Calculated properties

Calculations on interstitial O in loosely packed, low-density amorphous InGaZnO4 (5.53 g/cm³) (at a site where it rests at charge 0 as a peroxide ion, with O bonded to Zn at 1.89 Å, In at 2.10 Å, and O bonded to Ga at 1.88 Å, Zn at 2.13 Å) with HISS (remark: a learned potential made the glass; not checked against measurements, and a related check on crystals missed; a single hole may be bound too weakly; one site in one model; includes a lasting rearrangement of the glass) yield an effective correlation energy U of -0.83 eV. Calculations on an O vacancy near the interface of nitrided SiO2 on the polar faces of 4H-SiC (4.3 Å into the amorphous SiO2 from interface 2, the C face, (000-1), of 4H-SiC against nitrided SiO2, at a site bonded to 2 Si) with HISS (remark: one site in one model; not converged with the cell's size; the same calculation in HSE06 missed its lab check) yield an effective correlation energy U (charge +1) of -1.53 eV.